Simulation summary

PBEsol gives NbCr3C4 (space group Pm-3m) a net magnetic moment μ of 0.46 μB/atom.